First-principles data

[r2SCAN] δ′-Ti2N (I41/amd), (001) surface, 11.0 Å film: work function = 3.58 eV
[PBEsol] (1 0 0)-oriented tetragonal As1 Ba1 Fe2 P1 surface (I4mm), 3.8-Å-thick slab (remark: doubtful): surface energy = 1.49 J/m2
[PBE+U] (1 0 0)-oriented tetragonal STO surface, 11.1-Å-thick slab (remark: doubtful: it includes the strain energy of another functional's geometry): surface energy = 1.19 J/m2
[PBE] (1 0 0)-oriented orthorhombic Co1 Cu2 O3 surface (Pmmn), 7.6-Å-thick slab (remark: not the ground state): mean distance to the nearest neighbour = 1.861 Å, distance between the film's outermost nuclei = 5.899 Å, shortest distance between two atoms = 1.794 Å